Calculated properties

According to vdW-DF-cx, Mn3Ta2O8 (I41/a) (remark: in its own antiferromagnetic order) has a net moment of 0.00 μB/atom.
At the vdW-DF3-opt2 level, manganese phosphorus trisulfide (C2/m, no. 12) (remark: in its own antiferromagnetic order) shows a net moment of 0.00 μB/atom.
According to vdW-DF2, Ni3V2O8 (Cmce) (remark: in its own antiferromagnetic order) has a net moment of 0.00 μB/atom.
At the LAK level, GdCOB (Cm, no. 8) shows a net moment of 0.39 μB/atom.